r²SCAN-D4/SMD//B3LYP-D4 run on Si-Si bond cleavage in Si(SiH3)2(OH)-SiH3 (a cluster model of silicon) by HF2⁻ in aqueous solution, 6 further explicit waters, etchant at 1 mol/L, associative path (remark: this method missed its lab check) finished: Gibbs free energy barrier at 25 °C (largest rise from the reactants or any preceding minimum) = 87.1 kJ/mol, base-10 logarithm of the per-bond Eyring rate in s⁻¹ at 25 °C and an etchant concentration of 1 mol L⁻¹ = -2.5
ωB97M-V/C-PCM//B3LYP-D4 run on the aqueous cleavage of the Si-O bond of Si(OH)2F-OSi(OH)3 (a cluster model of SiO2) by OH⁻, 3 further explicit waters, etchant at 1 mol/L, associative path (remark: this method missed its lab check) finished: Gibbs free energy barrier at 25 °C (largest rise from the reactants or any preceding minimum) = 44.3 kJ/mol, base-10 logarithm of the per-bond Eyring rate in s⁻¹ at 25 °C and an etchant concentration of 1 mol L⁻¹ = 5.0
ωB97M-V/SMD//B3LYP-D4 run on aqueous cleavage of the In-O bond of In(OH)2(H2O)-OSn(OH)3 (a cluster model of an oxide of In, Ga, Zn or Sn, such as IGZO or ITO) by OH⁻, 3 further explicit waters, etchant at 1 mol/L, hydrolysis (remark: this method missed its lab check; the metal has fewer neighbors than in many solids, so may react far more easily than its film; the metal may hold too few waters; ωB97M-V's barriers on metals are below measured ones; forms with a further bridge, which can be much lower, were left out) finished: Gibbs free energy barrier at 25 °C (largest rise from the reactants or any preceding minimum) = 40.9 kJ/mol, base-10 logarithm of the per-bond Eyring rate in s⁻¹ at 25 °C and an etchant concentration of 1 mol L⁻¹ = 5.6
LC-ωPBE-D3(BJ)/SMD//B3LYP-D4 run on the aqueous cleavage of the Ge-Si bond of GeH(SiH3)F-SiH3 (a cluster model of SiGe) by OH⁻, 3 further explicit waters, etchant at 1 mol/L, associative path (remark: this method missed its lab check; rough, as its top isn't a saddle; a lower path may exist; ωB97M-V's barriers for Ge and SiGe are far above those from measured etch rates) finished: Gibbs free energy barrier at 25 °C (largest rise from the reactants or any preceding minimum) = 171.6 kJ/mol, base-10 logarithm of the per-bond Eyring rate in s⁻¹ at 25 °C and an etchant concentration of 1 mol L⁻¹ = -17.3
ωB97M-V/SMD//B3LYP-D4 run on aqueous reaction Si(NHSiH3)2(OH)-NHSiH3 + F⁻ + NH4⁺ (Si–N cleavage, silicon nitride cluster model), 3 further explicit waters, etchant at 1 mol/L, its parts already together, associative path (remark: this method missed its lab check; a lower path may exist; ωB97M-V's Si-N barriers are far below those from measured etch rates) finished: Gibbs free energy barrier at 25 °C (largest rise from the reactants or any preceding minimum) = 79.0 kJ/mol, log10 of the Eyring rate constant per bond (s⁻¹) at 25 °C and 1 M preassociated etchant = -1.0
DLPNO-CCSD(T)/CBS//B3LYP-D4 plus ωB97M-V/SMD solvation run on aqueous cleavage of the Si-P bond of SiH2(OH)-PH2 (a cluster model of phosphorus-doped silicon) by HF, 3 further explicit waters, etchant at 1 mol/L, associative path (remark: this method missed its lab check) finished: Gibbs free energy barrier at 25 °C (largest rise from the reactants or any preceding minimum) = 67.8 kJ/mol, base-10 logarithm of the per-bond Eyring rate in s⁻¹ at 25 °C and an etchant concentration of 1 mol L⁻¹ = 0.9
PBE0-D3(BJ)/SMD//B3LYP-D4 run on cleavage of the silicon–bromine bond by aqueous F⁻ on a halogen-etched silicon surface modeled as a SiH2(SiH3)–Br cluster, 3 further explicit waters, etchant at 1 mol/L, associative path (remark: this method missed its lab check; rough, as its top isn't a saddle) finished: Gibbs free energy barrier at 25 °C (largest rise from the reactants or any preceding minimum) = 34.9 kJ/mol, base-10 logarithm of the per-bond Eyring rate in s⁻¹ at 25 °C and an etchant concentration of 1 mol L⁻¹ = 6.7
ωB97M-V/C-PCM//B3LYP-D4 run on splitting of the silicon–oxygen bond of Si(OH)3-OGe(OH)3, a cluster mimicking the oxide formed from SiGe, by a water molecule in aqueous solution, 3 further explicit waters, in pure water, an alternative to the lowest path found, associative path (remark: this method missed its lab check) finished: Gibbs free energy barrier at 25 °C (largest rise from the reactants or any preceding minimum) = 89.4 kJ/mol
LC-ωPBE-D3(BJ)/SMD//B3LYP-D4 run on aqueous cleavage of the Sb-O bond of Sb(OH)2-OSb(OH)2 (a cluster model of the native oxide of a III-V compound of Sb) by F⁻, 3 further explicit waters, etchant at 1 mol/L, associative path (remark: this method missed its lab check) finished: Gibbs free energy barrier at 25 °C (largest rise from the reactants or any preceding minimum) = 68.1 kJ/mol, base-10 logarithm of the per-bond Eyring rate in s⁻¹ at 25 °C and an etchant concentration of 1 mol L⁻¹ = 0.9
PBE0-D3(BJ)/SMD//B3LYP-D4 run on reaction of water with GeH(GeH3)2-H (a cluster model for germanium) that breaks the Ge-H bond in aqueous solution, 6 further explicit waters, in pure water, direct path with no adduct (remark: this method missed its lab check; ωB97M-V's barriers for Ge and SiGe are far above those from measured etch rates) finished: Gibbs free energy barrier at 25 °C (largest rise from the reactants or any preceding minimum) = 185.4 kJ/mol, log10 of the per-bond transition state theory rate in s⁻¹ at 25 °C in pure H2O = -19.7
LC-ωPBE-D3(BJ)/SMD//B3LYP-D4 run on HF2⁻-mediated Si–N bond breaking in the Si(NHSiH3)(OH)2-NHSiH3 cluster model of silicon nitride in water, 3 further explicit waters, etchant at 1 mol/L, an alternative to the lowest path found, associative path (remark: this method missed its lab check; ωB97M-V's Si-N barriers are far below those from measured etch rates) finished: Gibbs free energy barrier at 25 °C (largest rise from the reactants or any preceding minimum) = 59.7 kJ/mol
ωB97M-V/C-PCM//B3LYP-D4 run on aqueous oxidation of the Si-H bond of Si(OSiH3)3-H (a cluster model of silicon's native oxide) by H2O2 with HCl, 3 further explicit waters, etchant at 1 mol/L, its parts already together, an alternative to the lowest path found, one-step oxidation (remark: this method missed its lab check; probably too high, as this functional overestimates saddles with a long O-O bond) finished: Gibbs free energy barrier at 25 °C (largest rise from the reactants or any preceding minimum) = 146.2 kJ/mol
r²SCAN-D4/SMD//B3LYP-D4 run on HF attack on a Si(OH)3-NHBH2 cluster representing SiBN with Si–N bond rupture in aqueous medium, 3 further explicit waters, etchant at 1 mol/L, associative path (remark: this method missed its lab check; ωB97M-V's Si-N barriers are far below those from measured etch rates) finished: Gibbs free energy barrier at 25 °C (largest rise from the reactants or any preceding minimum) = 60.4 kJ/mol, base-10 logarithm of the per-bond Eyring rate in s⁻¹ at 25 °C and an etchant concentration of 1 mol L⁻¹ = 2.2
r²SCAN-D4/SMD//B3LYP-D4 run on aqueous cleavage of the Si-H bond of Si(BH3⁻)(SiH3)(OH)-H (a cluster model of silicon with boron) by HF, 3 further explicit waters, etchant at 1 mol/L, associative path (remark: this method missed its lab check) finished: Gibbs free energy barrier at 25 °C (largest rise from the reactants or any preceding minimum) = 94.6 kJ/mol, base-10 logarithm of the per-bond Eyring rate in s⁻¹ at 25 °C and an etchant concentration of 1 mol L⁻¹ = -3.8
LC-ωPBE-D3(BJ)/SMD//B3LYP-D4 run on Ge–Sn oxidation by H2O2(aq) in GeSn modeled as the Ge(OH)3-SnH3 cluster, 3 further explicit waters, etchant at 1 mol/L, multistep oxidation (remark: this method missed its lab check) finished: Gibbs free energy barrier at 25 °C (largest rise from the reactants or any preceding minimum) = 153.0 kJ/mol, base-10 logarithm of the per-bond Eyring rate in s⁻¹ at 25 °C and an etchant concentration of 1 mol L⁻¹ = -14.0
PBE0-D3(BJ)/SMD//B3LYP-D4 run on hydrolysis of the Si–H bond of the silicon cluster model SiH(SiH3)2-H in water, 4 further explicit waters, in pure water, an alternative to the lowest path found, direct path with no adduct (remark: this method missed its lab check) finished: Gibbs free energy barrier at 25 °C (largest rise from the reactants or any preceding minimum) = 121.1 kJ/mol
r²SCAN-D4/SMD//B3LYP-D4 run on the aqueous cleavage of the Ge-Ge bond of GeF3-GeH3 (a cluster model of germanium) by F⁻, 3 further explicit waters, etchant at 1 mol/L, associative path (remark: this method missed its lab check; ωB97M-V's barriers for Ge and SiGe are far above those from measured etch rates) finished: Gibbs free energy barrier at 25 °C (largest rise from the reactants or any preceding minimum) = 128.0 kJ/mol, base-10 logarithm of the per-bond Eyring rate in s⁻¹ at 25 °C and an etchant concentration of 1 mol L⁻¹ = -9.6
PBE0-D3(BJ)/SMD//B3LYP-D4 run on Si nitride Si-N scission by H3PO4 (Si(NH2)3-NHSi(OH)3 cluster, aqueous phase), 3 further explicit waters, etchant at 1 mol/L, an alternative to the lowest path found, associative path (remark: this method missed its lab check; ωB97M-V's Si-N barriers are far below those from measured etch rates) finished: Gibbs free energy barrier at 25 °C (largest rise from the reactants or any preceding minimum) = 45.9 kJ/mol
ωB97M-V/C-PCM//B3LYP-D4 run on wet-etch step in which aqueous H2F3⁻ breaks the Si-O bond of the SiO2 cluster model Si(OSiH3)F2-OSiH3, 3 further explicit waters, etchant at 1 mol/L, associative path (remark: this method missed its lab check) finished: Gibbs free energy barrier at 25 °C (largest rise from the reactants or any preceding minimum) = 44.0 kJ/mol, base-10 logarithm of the per-bond Eyring rate in s⁻¹ at 25 °C and an etchant concentration of 1 mol L⁻¹ = 5.1
ωB97M-V/SMD//B3LYP-D4 run on HCl attack on an Y(OH)F(H2O)-OY(OH)2(H2O) cluster representing Y2O3 with Y–O bond rupture in aqueous medium, 3 further explicit waters, etchant at 1 mol/L, its parts already together, a path on which the metal first binds the new group (remark: this method missed its lab check; the metal has fewer neighbors than in many solids, so may react far more easily than its film; the metal may hold too few waters; ωB97M-V's barriers on metals are below measured ones; forms with a further bridge, which can be much lower, were left out) finished: Gibbs free energy barrier at 25 °C (largest rise from the reactants or any preceding minimum) = 50.6 kJ/mol, log10 of the Eyring rate constant per bond (s⁻¹) at 25 °C and 1 M preassociated etchant = 3.9
LC-ωPBE-D3(BJ)/SMD//B3LYP-D4 run on aqueous SiCl2(OH)-Cl + F⁻ reaction (Si–Cl scission), 3 further explicit waters, etchant at 1 mol/L, an alternative to the lowest path found, associative path (remark: this method missed its lab check) finished: Gibbs free energy barrier at 25 °C (largest rise from the reactants or any preceding minimum) = 47.7 kJ/mol
r²SCAN-D4/SMD//B3LYP-D4 run on the aqueous cleavage of the Ga-O bond of GaF2(H2O)-OGa(OH)2(H2O) (a cluster model of Ga2O3) by OH⁻, 3 further explicit waters, etchant at 1 mol/L, hydrolysis (remark: this method missed its lab check; the metal has fewer neighbors than in many solids, so may react far more easily than its film; the metal may hold too few waters; ωB97M-V's barriers on metals are below measured ones; forms with a further bridge, which can be much lower, were left out) finished: Gibbs free energy barrier at 25 °C (largest rise from the reactants or any preceding minimum) = 28.9 kJ/mol, base-10 logarithm of the per-bond Eyring rate in s⁻¹ at 25 °C and an etchant concentration of 1 mol L⁻¹ = 7.7
PBE0-D3(BJ)/SMD//B3LYP-D4 run on aqueous reaction of water with Si(NH2)2(OH)-NHSiH3 (a model cluster for silicon nitride) that breaks the Si–N bond with the help of H2PO4⁻, 3 further explicit waters, etchant at 1 mol/L, an alternative to the lowest path found, associative path (remark: this method missed its lab check; ωB97M-V's Si-N barriers are far below those from measured etch rates) finished: Gibbs free energy barrier at 25 °C (largest rise from the reactants or any preceding minimum) = 41.4 kJ/mol
ωB97M-V/SMD//B3LYP-D4 run on aqueous cleavage of the In-O bond of In(OH)2(H2O)-OZn(OH)(H2O)2 (a cluster model of an oxide of In, Ga, Zn or Sn, such as IGZO or ITO) by H3PO4, 3 further explicit waters, etchant at 1 mol/L, a path on which the metal first binds the new group (remark: this method missed its lab check; the metal has fewer neighbors than in many solids, so may react far more easily than its film; the metal may hold too few waters; ωB97M-V's barriers on metals are below measured ones; forms with a further bridge, which can be much lower, were left out) finished: Gibbs free energy barrier at 25 °C (largest rise from the reactants or any preceding minimum) = 25.7 kJ/mol, base-10 logarithm of the per-bond Eyring rate in s⁻¹ at 25 °C and an etchant concentration of 1 mol L⁻¹ = 8.3
PBE0-D3(BJ)/SMD//B3LYP-D4 run on the aqueous cleavage of the B-N bond of B(OH)2-NHB(NH2)2 (a cluster model of boron nitride) by HF2⁻, 3 further explicit waters, etchant at 1 mol/L, associative path (remark: this method missed its lab check) finished: Gibbs free energy barrier at 25 °C (largest rise from the reactants or any preceding minimum) = 63.2 kJ/mol, base-10 logarithm of the per-bond Eyring rate in s⁻¹ at 25 °C and an etchant concentration of 1 mol L⁻¹ = 1.7
r²SCAN-D4/SMD//B3LYP-D4 run on H3PO4 attack on a Ga(OH)2(H2O)-NHGa(OH)2(H2O) cluster representing GaN with Ga–N bond rupture in aqueous medium, 3 further explicit waters, etchant at 1 mol/L, a path on which the metal first binds the new group (remark: this method missed its lab check; the metal has fewer neighbors than in many solids, so may react far more easily than its film; the metal may hold too few waters; ωB97M-V's barriers on metals are below measured ones; forms with a further bridge, which can be much lower, were left out) finished: Gibbs free energy barrier at 25 °C (largest rise from the reactants or any preceding minimum) = 68.1 kJ/mol, base-10 logarithm of the per-bond Eyring rate in s⁻¹ at 25 °C and an etchant concentration of 1 mol L⁻¹ = 0.9
ωB97M-V/SMD//B3LYP-D4 run on oxidation of the Si–Si bond in the silicon cluster model Si(SiH3)F2-SiH3 by ClO⁻ in aqueous solution, 3 further explicit waters, etchant at 1 mol/L, an alternative to the lowest path found, multistep oxidation (remark: this method missed its lab check) finished: Gibbs free energy barrier at 25 °C (largest rise from the reactants or any preceding minimum) = 46.1 kJ/mol
r²SCAN-D4/SMD//B3LYP-D4 run on the aqueous cleavage of the Si-O bond of SiF3-OB(OH)3⁻ (a cluster model of borosilicate glass) by HF with H3O⁺, 3 further explicit waters, etchant at 1 mol/L, its parts already together, associative path (remark: this method missed its lab check) finished: Gibbs free energy barrier at 25 °C (largest rise from the reactants or any preceding minimum) = 29.5 kJ/mol, log10 of the Eyring rate constant per bond (s⁻¹) at 25 °C and 1 M preassociated etchant = 7.6
ωB97M-V/C-PCM//B3LYP-D4 run on aqueous cleavage of the Ge-Si bond of Ge(OSiH3)3-SiH3 (a cluster model of SiGe under its native oxide) by HF, 3 further explicit waters, etchant at 1 mol/L, a second alternative to the lowest path found, associative path (remark: this method missed its lab check; ωB97M-V's barriers for Ge and SiGe are far above those from measured etch rates) finished: Gibbs free energy barrier at 25 °C (largest rise from the reactants or any preceding minimum) = 204.5 kJ/mol
LC-ωPBE-D3(BJ)/SMD//B3LYP-D4 run on splitting of the silicon model compound SiH(SiH3)(OH)-SiH3 at the Si-Si bond by H3PO4 in water, 3 further explicit waters, etchant at 1 mol/L, direct path with no adduct (remark: this method missed its lab check) finished: Gibbs free energy barrier at 25 °C (largest rise from the reactants or any preceding minimum) = 120.7 kJ/mol, base-10 logarithm of the per-bond Eyring rate in s⁻¹ at 25 °C and an etchant concentration of 1 mol L⁻¹ = -8.4
PBE0-D3(BJ)/SMD//B3LYP-D4 run on aqueous Si–O cleavage of Si(OH)3-OH by the HF/H3O⁺ pair, 3 further explicit waters, etchant at 1 mol/L, its parts already together, an alternative to the lowest path found, associative path (remark: this method missed its lab check) finished: Gibbs free energy barrier at 25 °C (largest rise from the reactants or any preceding minimum) = 65.0 kJ/mol
PBE0-D3(BJ)/SMD//B3LYP-D4 run on aqueous cleavage of the As-O bond of As(OH)2-OAs(OH)2 (a cluster model of the native oxide of a III-V compound of As) by HCl, 3 further explicit waters, etchant at 1 mol/L, its parts already together, direct path with no adduct (remark: this method missed its lab check) finished: Gibbs free energy barrier at 25 °C (largest rise from the reactants or any preceding minimum) = 44.9 kJ/mol, log10 of the Eyring rate constant per bond (s⁻¹) at 25 °C and 1 M preassociated etchant = 4.9